First-principles data

Task: estimate the GGA-PBEsol result for 2H-Au (+1% uniaxial strain along [11-20]).
Answer: electronic density of states near the Fermi level (within about 0.2 eV) 0.299 states/eV per atom and ⟨v_F⟩ 12.85 10⁵ m/s

Q: What does r²SCAN give for Al3IrRh2 (P4/mmm)?
A: The electronic density of states near the Fermi level (within about 0.2 eV) is 0.252 states/eV per atom.